DFT results

InPt₄Ce (#216) / r2SCAN / EFG Vzz (Pt): -26.7 ×10²¹ V/m² / ηQ(Pt): 0.00
Nb5Ir4Pt (P4/mmm) / r2SCAN / EFG Vzz (Pt): -7.67 ×10²¹ V/m² / ηQ(Pt): 0.00
IrAg₂KF₈ (#10) / r2SCAN / EFG Vzz (Ir): -32.0 ×10²¹ V/m² / ηQ(Ir): 0.11 / magnitude of e²qQ/h at the Ir site: 632 MHz / highest pure quadrupole resonance frequency of iridium: 317 MHz
AuRa₂ (#58) / r2SCAN / EFG Vzz (Au): -1.70 ×10²¹ V/m² / ηQ(Au): 0.26 / magnitude of e²qQ/h at the Au site: 22.4 MHz / highest pure quadrupole resonance frequency of gold: 11.3 MHz